Task: estimate the ωB97X-D3(BJ) result for the transition state of the gas-phase oxidative addition IrCp(CO) + SiH2Cl2 → Ir(SiH2Cl)CpCl(CO) (S = 1 pathway).
Answer: magnitude of the imaginary frequency 66 cm-1, total Hirshfeld charge on the first reactant's atoms 0.37 e and net spin population on the first reactant's atoms 1.47

Q: What does ωB97X-D3(BJ) give for the transition state of the gas-phase silylation Ir(acac)(CO)2 + SiHCl3 → Ir(SiCl3)(CO)2 + Hacac (singlet path, step 1 of 2; Hacac: acetylacetone (enol), acac: acetylacetonate)?
A: The magnitude of the imaginary frequency is 131 cm-1, the Ir-H distance (additional bond between the two reactants) is 1.91 Å, the Ir-H Mayer bond order (additional bond between the two reactants) is 0.21 and the total Hirshfeld charge on the first reactant's atoms is 0.15 e.

Q: What does ωB97X-D3(BJ) give for the transition state of the gas-phase oxidative addition Rh(hfac)(CO)2 + H2 → RhH2(hfac)(CO)2 (singlet path; hfac: hexafluoroacetylacetonate)?
A: The magnitude of the imaginary frequency is 185 cm-1 and the total Hirshfeld charge on the first reactant's atoms is -0.02 e.

Task: estimate the ωB97X-D3(BJ) result for the transition state of the gas-phase reaction Ru(tmm)(CO)2 + Si(OH)(CH3)(OSiH3)2 → RuH(OSi(CH3)(OSiH3)2)(tmm)(CO)2 (singlet path; second reactant: a molecular model of a silanol beside a methyl; surface modeled: a low-k organosilicate; tmm: trimethylenemethane).
Answer: magnitude of the imaginary frequency 929 cm-1, C-H distance (additional bond between the two reactants) 1.86 Å, C-H Mayer bond order (additional bond between the two reactants) 0.17 and total Hirshfeld charge on the first reactant's atoms 0.32 e